First-principles data

In5As2Sb3 (space group I-4m2, no. 119) / PET-OMAD-S (machine-learned potential) / bulk modulus: 46 GPa
BiAlS3 (space group P2_1/m, no. 11) / MACE-MPA-0 (machine-learned potential) / bulk modulus: 44 GPa
WRu2Si (space group P4/mmm, no. 123) / PBEsol / bulk modulus: 312 GPa
Ru3Pt (space group Pm-3m, no. 221) / PBEsol / bulk modulus: 336 GPa
BaSrW2O8 (space group I-4, no. 82) / optPBE-vdW / bulk modulus: 63 GPa
NaZnAsO4 (space group I-4, no. 82) / PBEsol / bulk modulus: 50 GPa
RhPdZn2 (space group P4/mmm, no. 123) / PBEsol / bulk modulus: 186 GPa
MgInGaHfO6 (space group R3, no. 146) / MACE-MPA-0 (machine-learned potential) / bulk modulus: 160 GPa
Zr2Nb2CoIrSi4 (space group C222, no. 21) / MACE-MPA-0 (machine-learned potential) / bulk modulus: 168 GPa
Rb4SSe (space group P4/mmm, no. 123) / PET-OMat-S (machine-learned potential) / bulk modulus: 14 GPa
Nb3FeRh2 (space group P4/mmm, no. 123) / PBEsol / bulk modulus: 233 GPa
Zr2AuCd (space group P4mm, no. 99) / SevenNet-0 (machine-learned potential) / bulk modulus: 95 GPa